r2SCAN+SOC predicts that a (010) slab of palladium bismuth arsenide Pd4BiAs3 (#44) (film 18.0 angstroms in thickness) has a mean density of states in a window of roughly ±0.2 eV centred on E_F of 0.493 states/eV per atom.

HSE predicts that a neutral As_Bi center in Bi2AsSe (#166) (28-atom supercell) has a mean density of states in a window of roughly ±0.4 eV centred on E_F of 0.420 states/eV per atom.

PET-OMat-S (machine-learned potential) predicts that a (100) slab of vanadium carbide V3C (#59) (film 6.2 angstroms in thickness) has a specific surface energy of 2.44 J m⁻².

MACE-MPA-0 (machine-learned potential) gives GaNa2BO4 (#82) a formation energy from the elements of -2.14 eV/atom.

HSE predicts that Y6GeTe3Se2 (#12) has a mean density of states in a window of roughly ±0.4 eV centred on E_F of 0.339 states/eV per atom.

MACE-MPA-0 (machine-learned potential) gives a Ge_In center (site 3 of 5) in Ga2In5As2Sb5 (#8) (1 out of 15) an energy of substitution of 0.67 eV.

GGA-PBEsol gives a neutral v_Na center in potassium sodium iodide K2NaI3 (#71) (30-atom supercell) (remark: doubtful) a total magnetization of the cell of 0.228 μ_B and a maximum spin magnetic moment on a single atom of 0.017 μ_B.

GGA-PBEsol predicts that the (001) surface of La2Ni3Si2 (C2/m) (11.9 Å film) has a WF of 3.79 eV.

HSE gives an Al_Ge center (site 2 of 3) in Ge3Sb2SeTe5 (#1) (1 out of 9) a mean density of states in a window of roughly ±0.4 eV centred on E_F of 0.230 states/eV per atom.

GGA-PBEsol predicts that the Au-Ag-In compound AuAg6In2 (#12) has a Debye temperature from elastic constants of 201.1 K.

r²SCAN gives a (010) slab of Zr-Cu-Ga compound ZrCuGa (#62) (film 4.1 angstroms in thickness) a WF of 4.39 eV.

DFT-LDA predicts that a (110) slab of Ti-Nb-Mn-Ru compound TiNbMnRu (#216) (film 4.3 angstroms in thickness) has a net magnetization of 0.48 μB/atom.